Calculated properties

With HSE06 hybrid DFT, we obtain for the vacancy-H pair (V_O–Hᵢ) in ordered Hf₀.₅Zr₀.₅O₂ in Pc, #7 (on the O site with 1 Hf + 2 Zr neighbours at a mean 2.11 Å, net spin 0 μB at charge +1 and 1 μB at charge 0) (remark: one charge is never the lowest (negative U); from an extrapolated curve; such values missed their lab check) a lattice relaxation energy in charge state 0, starting from the relaxed structure of charge state +1 of 0.76 eV and a S (q = 0, from the q = +1 geometry) of 19.
With a mean-field microkinetic model on r²SCAN+rVV10//rev-vdW-DF2 (worse than guessing on published processes), we obtain for thermal ALD of ZrSi2 on Si-terminated ZrSi2(021) (axes c < a < b) from Zr(CH3O)(MeCp)2(CH3), then SiH3N(CH3)2 (doses: 10 Pa for 2 s then 100 Pa for 10 s, with 5 s purges) (remark: this model missed its lab check; the model has no sink for the precursor's carbon, so any that stays limits growth; no growth of ZrSi2, with solid C favoured; that may be false, as this functional puts deposition too far uphill) a net number of Si atoms deposited per unit area per cycle at 400 °C of 0.00 atoms/nm² and a net number of Zr atoms deposited per unit area per cycle at 400 °C of 0.00 atoms/nm².
With HSE06 hybrid DFT, we obtain for Al on Zr's site next to Cl on O's site in monoclinic ZrO2 in P21/c (charge +1, spin 1/2, on the O site with 3 Zr at a mean 2.09 Å, about C1 symmetry, nucleus: Cl with 1 Al at 2.31 Å, 2 Zr at 2.52 to 2.55 Å and 1 O at 2.63 Å, part of the defect, 2.63 Å from the atom with the most spin) (remark: this charge is never the stable one; the isotropic part lacks core polarization; in a test radical the isotropic part was over 25% off the all-electron value) a ³⁵Cl A-tensor eigenvalue with the smallest absolute value of 0.46 MHz, an intermediate-magnitude principal value of the ³⁵Cl hyperfine tensor of 0.55 MHz and a ³⁵Cl principal hyperfine coupling constant of largest magnitude of 34.0 MHz.
Calculations on the reaction O-H* + SiMe4 → O-SiMe3* + CH4 (first ligand exchange) on OH-terminated α-cristobalite SiO₂(101) with 4.9 OH nm⁻² as single silanols (1.63 nm² cell) with HSE06-D3(BJ)//r²SCAN+rVV10 with a ωB97M-V cluster correction (remark: r2SCAN+rVV10 missed its lab check on barriers) yield an activation energy E_a measured from the adsorbed state of 1.91 eV, an energy of the transition state with respect to the infinitely separated reactants of 1.44 eV, a backward activation energy from the adsorbed product complex of 3.29 eV and an overall ΔE‡ including the desorption step (greatest rise from any state to any that follows it) of 1.91 eV.